Calculations on orthorhombic Ag9 Bi1 In1 Sn1 [Amm2, orthorhombic] (+1.5% strain applied along the [100] axis) with DFT-PBEsol yield a d_max from Ag to its first coordination shell of 3.091 Å and an average Poisson strain of -0.592 %.